Formula	Case	Theory	Remark	Energy barrier measured from the adsorbed state [eV]	TS energy vs. separated reactants [eV]	Reverse activation energy [eV]
otherwise Cl-covered Si(001)-2×1	reaction GaCl3(g) → GaCl2* + Cl* (dissociative adsorption) at the two atoms of one dimer (bare Si and bare Si), 2.36 nm² cell	HSE06-D3(BJ)//r2SCAN+rVV10 with a ωB97M-V cluster correction	r2SCAN+rVV10 missed its lab check on barriers; the saddle may be that of another motion	0.48	-0.73	1.79